crystal	case	method	remark	result
amorphous GeO2	one NH3 molecule, at one cell's lowest site, centred 2.49 Å from the nearest atom of the undisturbed glass, closest contact H to O 1.98 Å, at rest	r²SCAN+rVV10	a learned potential made the glass	harmonic wavenumber of the guest with the glass held still (highest mode) 3510 cm-1; harmonic wavenumber of the guest with the glass held still (2nd highest mode) 3470 cm-1; harmonic wavenumber of the guest with the glass held still (3rd highest mode) 3370 cm-1; harmonic wavenumber of the guest with the glass held still (4th highest mode) 1620 cm-1; harmonic wavenumber of the guest with the glass held still (5th highest mode) 1600 cm-1; harmonic wavenumber of the guest with the glass held still (6th highest mode) 1290 cm-1
CaMgSi$_2$O$_6$ with an amorphous structure	one H2O molecule, static structure, most stable location in one simulation box, center-to-nearest-atom distance in undisturbed glass: 2.38 Å, shortest contact: H···O 1.68 Å	r²SCAN+rVV10	a learned potential made the glass; bonds of the glass change; for the intact gas, which may also react with the glass	harmonic wavenumber of the guest with the glass held still (highest mode) 3640 cm-1; harmonic wavenumber of the guest with the glass held still (2nd highest mode) 3140 cm-1; harmonic wavenumber of the guest with the glass held still (3rd highest mode) 1590 cm-1; harmonic wavenumber of the guest with the glass held still (4th highest mode) 830 cm-1; harmonic wavenumber of the guest with the glass held still (5th highest mode) 670 cm-1; harmonic wavenumber of the guest with the glass held still (6th highest mode) 520 cm-1
amorphous TiSi2O6	one N2 molecule, at one cell's lowest site, centred 3.01 Å from the nearest atom of the undisturbed glass, closest contact N to O 2.95 Å, at rest	r²SCAN+rVV10	a learned potential made the glass	harmonic wavenumber of the guest with the glass held still (highest mode) 2490 cm-1; harmonic wavenumber of the guest with the glass held still (2nd highest mode) 130 cm-1; harmonic wavenumber of the guest with the glass held still (3rd highest mode) 110 cm-1; harmonic wavenumber of the guest with the glass held still (4th highest mode) 100 cm-1; harmonic wavenumber of the guest with the glass held still (5th highest mode) 70 cm-1; harmonic wavenumber of the guest with the glass held still (6th highest mode) 40 cm-1
Nb$_2$O$_5$ with an amorphous structure	one N2 molecule, at one cell's bottleneck, in a ring of 6 Nb and 6 O atoms, centred 2.14 Å from the nearest atom of the undisturbed glass, closest contact N to O 2.55 Å, at the transition state	r²SCAN+rVV10	a learned potential made the glass; bonds of the glass change	harmonic wavenumber of the guest with the glass held still (highest mode) 2460 cm-1; harmonic wavenumber of the guest with the glass held still (2nd highest mode) 270 cm-1; harmonic wavenumber of the guest with the glass held still (3rd highest mode) 240 cm-1; harmonic wavenumber of the guest with the glass held still (4th highest mode) 170 cm-1; harmonic wavenumber of the guest with the glass held still (5th highest mode) 150 cm-1
amorphous Ta2O5	one He atom, at one cell's bottleneck, in a ring of 6 Ta and 6 O atoms, centred 1.73 Å from the nearest atom of the undisturbed glass, closest contact He to O 2.09 Å, at the transition state	r²SCAN+rVV10	a learned potential made the glass	harmonic wavenumber of the guest with the glass held still (highest mode) 670 cm-1; harmonic wavenumber of the guest with the glass held still (2nd highest mode) 340 cm-1